{"compound": "trigonal MgHg5SeTe5", "space_group": "#156", "system": "-2.25% uniaxial strain along [1-100], other dimensions held", "method": "r2SCAN", "remark": "doubtful: the k-mesh, or the interpolation on it, may be too coarse", "optical reflectance for 589 nm light [%]": 36.47, "589 nm refractive index": 3.441, "extinction coefficient κ (λ = 589 nm)": 1.394}